Computed values

Formula	Space group	Method	Result
tetragonal ZnIrRh2	P4/mmm	r2SCAN	unscreened plasma energy of free electrons 6.21 eV; least unscreened plasma energy over polarisations 5.23 eV; plasmonic quality −ε1/ε2 at 633 nm 0.33; sunlight absorbed by an opaque piece 26 %; daylight through a 10 nm film 11 %; width of hyperbolic range 0.00 eV
hexagonal NiDyP	P6_3/mmc	r2SCAN	unscreened plasma energy of free electrons 3.57 eV; least unscreened plasma energy over polarisations 3.00 eV; lowest plasmon 17.20 eV; plasmonic quality −ε1/ε2 at 633 nm 0.11; sunlight absorbed by an opaque piece 54 %; daylight through a 10 nm film 43 %
tetragonal Zn4AuLa2Ge3	P-4m2	r2SCAN	unscreened plasma energy of free electrons 3.46 eV; least unscreened plasma energy over polarisations 1.38 eV; lowest plasmon 13.29 eV; sunlight absorbed by an opaque piece 43 %; daylight through a 10 nm film 19 %; width of hyperbolic range 0.00 eV
cubic Al12NiSc4	Im-3m	r2SCAN	unscreened plasma energy of free electrons 3.09 eV; lowest plasmon 15.55 eV; plasmonic quality −ε1/ε2 at 633 nm 0.01; sunlight absorbed by an opaque piece 39 %; daylight through a 10 nm film 17 %; mean interband ε2 from 800 to 2500 nm 46
tetragonal Al3AgLa4	P4/mmm	r2SCAN	unscreened plasma energy of free electrons 2.89 eV; least unscreened plasma energy over polarisations 2.75 eV; lowest plasmon 11.73 eV; plasmonic quality −ε1/ε2 at 633 nm 0.33; sunlight absorbed by an opaque piece 39 %; daylight through a 10 nm film 21 %
monoclinic Zn3Au2Ba	C2/m	r2SCAN	unscreened plasma energy of free electrons 4.11 eV; least unscreened plasma energy over polarisations 2.32 eV; lowest plasmon 8.83 eV; plasmonic quality −ε1/ε2 at 633 nm 0.83; sunlight absorbed by an opaque piece 30 %; daylight through a 10 nm film 29 %
orthorhombic Ga4LaSr	Immm	r2SCAN	unscreened plasma energy of free electrons 2.59 eV; least unscreened plasma energy over polarisations 1.74 eV; lowest plasmon 12.28 eV; sunlight absorbed by an opaque piece 49 %; daylight through a 10 nm film 35 %; width of hyperbolic range 0.00 eV
trigonal SnIn6Ca2	P-3m1	r2SCAN	unscreened plasma energy of free electrons 4.95 eV; least unscreened plasma energy over polarisations 4.02 eV; lowest plasmon 11.32 eV; plasmonic quality −ε1/ε2 at 633 nm 0.63; sunlight absorbed by an opaque piece 26 %; daylight through a 10 nm film 19 %
hexagonal AuNb4B2S	P-6m2	r2SCAN	unscreened plasma energy of free electrons 3.88 eV; least unscreened plasma energy over polarisations 3.47 eV; lowest plasmon 11.36 eV; plasmonic quality −ε1/ε2 at 633 nm 0.07; sunlight absorbed by an opaque piece 44 %; daylight through a 10 nm film 31 %
tetragonal CoYSi	P4/nmm	r2SCAN	unscreened plasma energy of free electrons 2.33 eV; lowest plasmon 16.44 eV; sunlight absorbed by an opaque piece 50 %; daylight through a 10 nm film 32 %; mean interband ε2 from 800 to 2500 nm 30
tetragonal Pd12ZrHf3	P4/mmm	r2SCAN	unscreened plasma energy of free electrons 2.43 eV; least unscreened plasma energy over polarisations 2.23 eV; lowest plasmon 9.72 eV; sunlight absorbed by an opaque piece 46 %; daylight through a 10 nm film 9 %; width of hyperbolic range 0.00 eV
monoclinic Zn6Pt2Rh	C2/m	r2SCAN	unscreened plasma energy of free electrons 6.15 eV; least unscreened plasma energy over polarisations 4.95 eV; lowest plasmon 13.07 eV; plasmonic quality −ε1/ε2 at 633 nm 0.46; sunlight absorbed by an opaque piece 34 %; daylight through a 10 nm film 28 %
tetragonal PtNi2Fe	I-4m2	r2SCAN	unscreened plasma energy of free electrons 5.67 eV; least unscreened plasma energy over polarisations 5.60 eV; plasmonic quality −ε1/ε2 at 633 nm 0.17; sunlight absorbed by an opaque piece 33 %; daylight through a 10 nm film 14 %; width of hyperbolic range 0.00 eV
orthorhombic Zn2PdZr	Pmmn	r2SCAN	unscreened plasma energy of free electrons 3.47 eV; least unscreened plasma energy over polarisations 2.80 eV; lowest plasmon 13.90 eV; sunlight absorbed by an opaque piece 47 %; daylight through a 10 nm film 22 %; width of hyperbolic range 0.00 eV
monoclinic AuAsSe	Cm	r2SCAN+rVV10	unscreened plasma energy of free electrons 2.86 eV; least unscreened plasma energy over polarisations 1.70 eV; lowest plasmon 11.74 eV; interband onset 0.48 eV; sunlight absorbed by an opaque piece 51 %; daylight through a 10 nm film 29 %
tetragonal AlThLiSi2	I-4m2	r2SCAN	unscreened plasma energy of free electrons 4.83 eV; least unscreened plasma energy over polarisations 3.73 eV; lowest plasmon 15.19 eV; plasmonic quality −ε1/ε2 at 633 nm 0.39; sunlight absorbed by an opaque piece 39 %; daylight through a 10 nm film 27 %